[rev-vdW-DF2] Mg3VRh4 [R-3m], (10-10) surface, 5.0 Å film: vacuum work function = 3.97 eV
[DFT (LDA)] hexagonal BiCa(10-10) [P6_3/mmc, #194], t_film = 16.8 Å (remark: doubtful): vacuum work function = 3.13 eV
[DFT-PBEsol] orthorhombic BaCu2Ga5(010) [Immm, #71], t_film = 10.6 Å: vacuum work function = 3.99 eV
[DFT (r2SCAN)] monoclinic C6Hf2Nb3Ti(100) [C2/m, #12], t_film = 14.3 Å: vacuum work function = 3.50 eV